{"formula": "hydroxylated m-HfO₂(-111), OH_t = 2.3 nm⁻² and OH_br = 2.3 nm⁻² (t = terminal, br = bridging)", "case": "reaction O-ZnEt* + H2O → O-Zn(OH)* + C2H6 (co-reactant's ligand exchange; following O-H* + ZnEt2 → O-ZnEt* + C2H6; the grafted Zn is bonded to one O and one OH of the surface), 1.31 nm² cell", "xc": "HSE06-D3(BJ)//r2SCAN+rVV10", "remark": "not checked against measurements", "adsorption energy prior to reaction, negative for binding [eV]": -1.30, "reaction energy after desorption of the gaseous product, relative to the separated reactants [eV]": -1.08, "reaction energy ΔE, separated reactants → adsorbed products (before desorption) [eV]": -1.51, "energy required to desorb the gaseous product [eV]": 0.43}
{"formula": "monoclinic ZrO2", "sg": "P21/c", "case": "C on O's site next to Hf on Zr's site, charge +3, spin 1/2, on the O site with 3 Zr at a mean 2.09 Å, about C1 symmetry, nucleus: Zr with 7 O at 2.09 to 2.23 Å, 2.92 Å from the atom with the most spin", "xc": "PBEsol on HSE06 geometries", "remark": "the isotropic part is numerically unsure by about 3 MHz; the isotropic part lacks core polarization", "⁹¹Zr isotropic hyperfine coupling constant [MHz]": -8.37}
{"formula": "α-cristobalite SiO₂(101) with a single-silanol density of 4.9 nm⁻²", "case": "gain peak (mostly the C-O stretch of CO bonded to Ru) in the infrared difference spectrum (after less before, reacting groups only, field normal to the surface, 20 cm-1 line width) of the step O-H* + RuCpEt(CO)2 → O-Ru(C5H5)(CO)2* + C2H6, 1.6 nm² cell", "xc": "r2SCAN+rVV10", "remark": "such values missed their lab check in r2SCAN+rVV10; the product may have lower forms", "ω_harm [cm-1]": 2035}
{"formula": "Cl/4H-SiC(11-20) at 1.9 Cl per nm², starting from the bare surface", "case": "1.07 nm² cell", "xc": "r2SCAN+rVV10", "remark": "from a provisional projection", "avg. ICOHP (Si–C back bonds, intact), before modification, surface Si binding 1 added Cl [eV]": -8.46, "final-state average ICOHP of the unbroken back bonds to C of surface Si atoms having 1 added Cl neighbors [eV]": -7.44}
{"formula": "heavily doped InGaZnO₄ (R3m) in which 1.4×10²¹ vanadium atoms per cm³ replace 11.1% of the gallium atoms", "case": "crystal with Ga and Zn in separate layers, periodic array of neutral dopants, at the undoped r2SCAN lattice, site symmetry m, no spin-orbit coupling", "xc": "r2SCAN", "remark": "not checked against measurements; another form is close in energy, and other methods may prefer it", "theoretical majority-channel V d gap-level centroid, E − E_VBM [eV]": 1.83, "theoretical bottom of the majority-spin V d level in the gap, above the valence band edge [eV]": 1.81, "theoretical upper edge of the majority-spin V d in-gap level relative to the VBM [eV]": 1.85, "occupancy of the majority-spin in-gap V d level [%]": 96, "PDOS weight on V of the majority-spin V-d in-gap state [%]": 81}
{"formula": "boundary diffusion of Ta in hcp Ru along the (10-13)[1-210] symmetric tilt boundary", "xc": "r2SCAN", "remark": "this method missed its lab check", "activation energy for diffusion along [1-210] (including any defect formation energy) [eV]": 3.45, "activation energy for diffusion along [30-3-2] (including any defect formation energy) [eV]": 5.04, "change in diffusion activation energy from bulk to boundary (direction of lowest activation energy) [eV]": -1.64, "Qgb,min − Q_bulk + E_seg [eV]": -2.22}
{"formula": "bare Rh(111) surface", "case": "ordered monolayer of the phosphonic acid C2H7O3P (R-PO(OH)2 → RPO3H* + ½ H2, R = ethyl), 3.22 molecules per nm², 1 per cell", "xc": "optB88-vdW on rev-vdW-DF2 geometries", "remark": "not checked against measurements; noisy by about 0.05 eV", "substrate workfunction (WF) before SAM deposition [eV]": 5.47}
{"formula": "Ir", "sg": "Fm-3m, No. 225", "case": "carbon–vacancy defect pair (Cᵢ–v_Ir)", "xc": "LAK + defect scattering theory", "Δρ0/c in the dilute limit [μΩ cm per at.%]": 5.56}
{"formula": "additional C atom in a-Ti₃₅Si₂₂N₄₃", "case": "in one cell, at the most stable site, with nearby atoms Ti 2.04, Ti 2.11, Ti 2.11, Ti 2.12, Ti 2.15, Ti 2.18 Å away, without zero-point energy", "xc": "RPBE on rescaled r2SCAN geometries", "remark": "not checked against measurements; a site's energy may be too low, if the glass itself settled; a most stable site has a host atom moved to another place, and a lower one may have been missed; a learned potential made the glass", "heat of solution per atom at the most favorable site, relative to diamond [eV]": -0.72}
{"formula": "the gas-phase oxidative addition Rh(acac)(CO) + H2S → RhH(acac)(SH)(CO)", "case": "acac: acetylacetonate", "xc": "PBE0-D3(BJ)//ωB97X-D3(BJ)", "remark": "the same calculation in ωB97M-V missed its lab check on transition metals' reaction enthalpies", "molar reaction enthalpy ΔrH at T = 298 K [kJ mol⁻¹]": -119.8}
{"formula": "bare Co(0001)", "case": "reaction ZnEt2 → ZnEt* + Et* (dissociative adsorption), 0.84 nm² cell", "xc": "rev-vdW-DF2//r2SCAN+rVV10", "remark": "not checked against measurements", "E(product) − E(separated reactants) [eV]": -1.92}
{"formula": "vitreous As₂Se₃", "case": "one CO2 molecule, at one cell's lowest site, centred 3.07 Å from the nearest atom of the undisturbed glass, closest contact O to Se 3.29 Å", "xc": "PBE0-D3(BJ) on r2SCAN+rVV10 geometries", "remark": "not checked against measurements; a learned potential made the glass", "insertion energy (from the gas phase, negative when bound) [eV]": -0.39}
{"formula": "bare Pd(111) surface", "case": "ordered monolayer of the phosphonic acid C12H27O3P (R-PO(OH)2 → RPO3H* + ½ H2, R = dodecyl), 4.36 molecules per nm², 2 per cell", "xc": "rev-vdW-DF2", "remark": "not checked against measurements; r2SCAN+rVV10's magnetism here may be an artefact; without spin, though the layer may be magnetic", "grafting energy per molecule from the vapour onto the ungrafted surface (favourable when negative) [eV]": -1.86, "area-normalized reaction energy with respect to the uncoated substrate and the vapor (negative values favorable) [eV/nm²]": -8.1}
{"formula": "outward F diffusion at Cu(100)", "case": "the most weakly bound atom of an adsorbed layer of 5.1 F atoms/nm² (3 per cell), with the others left on the surface, from its most stable site 2.15 to 4.3 Å deep to that on the surface", "xc": "BEEF-vdW + harmonic transition-state theory on rescaled rev-vdW-DF2 geometries and vibrations", "remark": "not checked against measurements; metastable, as a structure with another adatom moved lies lower; a lower route may have been missed; a lower minimum on the inner side makes the barrier from there higher; the saddle leads to a state with another adatom moved", "log₁₀[k(200 °C)/s⁻¹]": 10.6, "log₁₀[k(300 °C)/s⁻¹]": 11.0, "log₁₀[k(400 °C)/s⁻¹]": 11.2}
{"formula": "N₂H₄ on bare TiN(111) (Ti termination)", "case": "coverage 1.08 per nm², intact", "xc": "rev-vdW-DF2", "remark": "the same calculation in r2SCAN+rVV10 missed its lab check; at best metastable, as a reacted form is lower in r2SCAN+rVV10", "adsorbate binding energy Eb (more negative = stronger binding) [eV]": -1.78}
{"formula": "GaN(10-10) with one NH₂ on each top Ga and one H on each top N, after 4.1 NH₂ per nm² are replaced by Br", "case": "reaction NH2(surface) + HBr(g) → Br(surface) + NH3(g), 0.99 nm² cell", "xc": "rev-vdW-DF2//r2SCAN+rVV10", "remark": "not checked against measurements", "mean reaction energy between zero coverage and this coverage [eV]": -1.02, "coverage-averaged reaction energy, 2.0 nm⁻² → this coverage [eV]": -0.91}
{"formula": "aluminum phosphide (AlP)", "sg": "F-43m, No. 216", "case": "Zn interstitial at the Al-core 30° Shockley partial dislocation, Burgers vector 1/6⟨112⟩, line along ⟨110⟩, glide plane (111), core structure: glide set, with its core atoms paired along the line, one defect per 15.5 Å of line", "xc": "dielectric-dependent r2SCAN hybrid on r2SCAN geometries", "remark": "the same calculation in r2SCAN missed its lab check in Si; includes the potential of a charged line, which depends on the cell", "defect–dislocation binding energy for q = +2, positive for attraction [eV]": 1.15}
{"formula": "titanium silicide (Ti₅Si₃)", "sg": "P6₃/mcm, No. 193", "case": "gallium-on-titanium substitution (Ga_Ti), the lowest of the inequivalent sites, rich limits set by the pure elements or spontaneous vacancies, ignoring other compounds", "xc": "optB86b-vdW on r2SCAN geometries", "remark": "not checked against measurements", "dissolution energy of Ga from bulk Ga (Ti-rich) [eV]": 1.72, "dissolution energy of Ga from bulk Ga (Si-rich) [eV]": 0.48}
{"formula": "zirconium silicide (ZrSi₂)", "sg": "Cmcm, No. 63", "case": "rhenium-on-silicon substitution (Re_Si), the lowest of the inequivalent sites", "xc": "r2SCAN", "Bader charge on Re [e]": -0.82, "Re magnetic moment [μB]": 0, "relaxation volume [Å3]": 4.3, "d_min(Re-Si) [Å]": 2.60, "d_min(Re-Zr) [Å]": 2.74}
{"formula": "surface reaction SiH₂I₂(ads) → SiHI₂(ads) + H(ads) on NiSi(111) (Ni/Si termination, Ni precoverage 7.8 nm⁻²)", "case": "1.16 nm² cell", "xc": "RPBE//rev-vdW-DF2", "remark": "not checked against measurements; the surface itself rearranges; an adsorbate has partly split; an adsorbed state may be short-lived; it may split as it lands", "reaction energy E_rxn, non-interacting separate adsorbates [eV]": 0.34}
{"formula": "the gas-phase dissociation WHEt5 → WEt5 + H", "xc": "B2GP-PLYP-D3(BJ)//ωB97X-D3(BJ)", "remark": "not checked against measurements", "bond dissociation energy at 0 K [eV]": 2.10}
{"formula": "cubic zinc-blende GaN with 25% of the cations substituted by Ca and 25% by Ge", "case": "stress-free, one quasi-random Ga24Ca12Ge12N48 cell", "xc": "r2SCAN+rVV10", "mean Bader charge on Ga atoms [e]": 1.61, "mean Bader charge on Ge atoms [e]": 2.00, "mean Bader charge on Ca atoms [e]": 1.44, "mean Bader charge on N atoms [e]": -1.67}
{"formula": "zircon-type HfSiO₄", "case": "silver hopping between interstitial positions, path: the lowest for long-range travel along one line, charge 0", "xc": "r2SCAN", "remark": "not checked against measurements", "migration energy ΔEm [eV]": 0.08}
{"formula": "formation of AlH* and N(CH₃)₂* from AlH(N(CH₃)₂)* on the NiAl(100) surface terminated by Al atoms", "xc": "RPBE//rev-vdW-DF2", "transition-state energy relative to the adsorbed reactant [eV]": 0.67}